Calculated properties

[PBEsol+D3] BeCd4Se2Te3 (No. 8), (0 1 0) facet, 8.7 Å film (remark: doubtful: it includes the strain energy of another functional's geometry): surface energy = 0.5 J/m2
[SCC-DFTB (tight binding)] 2H-metallic silver, (0001) facet, 4.8 Å film: surface energy = 1.0 J/m2 [observed: Ag (Fm-3m): mean surface energy = 1.1 J/m²]